| compound | system | theory | result |
|---|---|---|---|
| gaseous SrBr2⁻ | doublet, anion of: strontium dibromide | ωB97X-D3(BJ) | Sr-Br distance (center to ligand) 2.817 Å; Br-Sr-Br angle 121 degrees |
| gaseous SrBr⁺ | singlet, cation of: strontium monobromide | ωB97X-D3(BJ) | Sr-Br distance 2.588 Å |
| gaseous SrBr2 | name: strontium dibromide | ωB97X-D3(BJ) | Sr-Br distance (center to ligand) 2.744 Å; Br-Sr-Br angle 164 degrees |
| gaseous SrBr | name: strontium monobromide | ωB97X-D3(BJ) | Sr-Br distance 2.696 Å |